Calculated properties

When Cs$_{2}$PbCl$_{6}$ (Fm$\bar{3}$m) is calculated with r2SCAN+rVV10, the formation energy is -1.7 eV per atom.
We ran r2SCAN+U on cubic Na$_{2}$MoO$_{4}$ and found that its formation energy is -2.2 eV per atom. Experimentally, it has a formation enthalpy of -1465 kJ/mol, or -2.169 eV/atom (298 K).
When ZrCuAl$_{3}$ (P4/mmm) is calculated with r²SCAN, the formation energy is -0.4 eV per atom.
We ran r²SCAN on kuksite (Pb$_{3}$Zn$_{3}$TeO$_{6}$(PO$_{4}$)$_{2}$) and found that its formation energy is -1.8 eV per atom.
When BiNpO (P4/nmm) is calculated with r²SCAN, the formation energy is -2.1 eV per atom.
We ran r²SCAN on FrGaF$_{4}$ (P4/nmm) and found that its formation energy is -3.0 eV per atom.
When PbCd$_{2}$Br$_{6}$ (R$\bar{3}$m) is calculated with r2SCAN+rVV10, the formation energy is -1.0 eV per atom.
When PtGa$_{4}$ (P4/mmm) is calculated with r²SCAN, the formation energy is -0.3 eV per atom.
We ran r²SCAN on LaTeF (P$\bar{6}$m2) and found that its formation energy is -3.1 eV per atom.
When Hf$_{2}$Bi (C2/m) is calculated with r2SCAN+rVV10, the formation energy is -0.2 eV per atom.
When ZrBr (R$\bar{3}$m) is calculated with r2SCAN+rVV10, the formation energy is -1.2 eV per atom.
We ran r2SCAN+rVV10 on ThIrSi$_{3}$ (I4mm) and found that its formation energy is -0.9 eV per atom.